First-principles data

Task: estimate the r²SCAN result for Cd5TeSe4 (P3m1) (temperature: 300, doping: 20).
Answer: peak power factor with holes at 300 K for 10 fs along the best axis 4.8 μW/(cm K²) and ratio of the best axis's peak power factor with holes at 300 K to the worst axis's at that doping 1000